Calculated properties

With r2SCAN+SOC, we obtain for Sb at the Sn position (Sb$_{Sn}$) (site 2 of 2) in orthorhombic ordered Sn$_{0.5}$Ge$_{0.5}$O$_{2}$ (Pmmm) (1 in 6) (remark: doubtful) a substitution energy of 1.98 eV.
Calculations on Ga at the Mg position (Ga$_{Mg}$) in monoclinic magnesium lead sulfide MgPb$_{3}$S$_{4}$ (C2/m) (1 in 6) with PET-OMat-S (machine-learned potential) yield a substitution energy of 2.16 eV.
With PET-OMat-S (machine-learned potential), we obtain for Ru at the Fe position (Ru$_{Fe}$) in rhombohedral magnesium iron phosphide Mg$_{2}$Fe$_{3}$P (R-3m) (1 in 12) (remark: not the ground state) a substitution energy of -0.11 eV.
Calculations on Si at the P position (Si$_{P}$) (next to 3 Al and 1 In) in triclinic ordered In$_{0.25}$Al$_{0.75}$P$_{0.5}$As$_{0.5}$ (P1) (1 in 12) with HSE06 hybrid DFT (remark: doubtful: it includes the strain energy of another functional's geometry) yield a substitution energy of 2.61 eV.